formula	symmetry	case	method	remark	Sr 3d BE shift referenced to the strontium-on-hafnium defect with charge -2 [eV]
HfZrO4	Pc	Mg on Hf's site next to Sr on Hf's site, polar orthorhombic phase, Hf and Zr in alternate (001) planes, charge 0, atom: Sr with 8 O at 2.37 to 3.01 Å, part of the defect	HSE06 ΔSCF on r²SCAN geometries	such values missed their lab check, which had only other elements	1.96